C15 HfCo<sub>2</sub>, double counting: fixed, kelvin: 600 by r2SCAN+DMFT at 600 K with a fixed double counting → proportion of states on the magnetic ions at the poorer edge of the DMFT band gap, defined as 0 if the gap is absent or set by a broad band 0.00 %
Ba<sub>2</sub>CrS<sub>4</sub> (barium chromium sulfide) [Pnma], double counting: following, kelvin: 600 by r2SCAN+DMFT at 600 K → proportion of states on the magnetic ions at the poorer edge of the DMFT band gap, defined as 0 if the gap is absent or set by a broad band 56 %
Fe<sub>6</sub>GeSb<sub>3</sub> [P6<sub>3</sub>/m], double counting: fixed, kelvin: 600 by r2SCAN+DMFT at 600 K with a fixed double counting → proportion of states on the magnetic ions at the poorer edge of the DMFT band gap, defined as 0 if the gap is absent or set by a broad band 0.00 %
tetragonal perovskite SrNbO<sub>3</sub> [I4/mcm], double counting: following, kelvin: 600 by r2SCAN+DMFT at 600 K → proportion of states on the magnetic ions at the poorer edge of the DMFT band gap, defined as 0 if the gap is absent or set by a broad band 0.00 %
CuCrO4 [P21/m], double counting: following, kelvin: 600 by r2SCAN+DMFT at 600 K → proportion of states on the magnetic ions at the poorer edge of the DMFT band gap, defined as 0 if the gap is absent or set by a broad band 46 %
BaTi<sub>4</sub>O<sub>6</sub> (barium titanium oxide) [P4/mmm], double counting: following, kelvin: 600 by r2SCAN+DMFT at 600 K → proportion of states on the magnetic ions at the poorer edge of the DMFT band gap, defined as 0 if the gap is absent or set by a broad band 0.00 %
HfTaCo5Ni [Immm], double counting: fixed, kelvin: 600 by r2SCAN+DMFT at 600 K with a fixed double counting → proportion of states on the magnetic ions at the poorer edge of the DMFT band gap, defined as 0 if the gap is absent or set by a broad band 0.00 %
Lu<sub>2</sub>VN<sub>2</sub>S<sub>2</sub> [I4<sub>1</sub>/acd], double counting: fixed, kelvin: 600 by r2SCAN+DMFT at 600 K with a fixed double counting → proportion of states on the magnetic ions at the poorer edge of the DMFT band gap, defined as 0 if the gap is absent or set by a broad band 0.00 %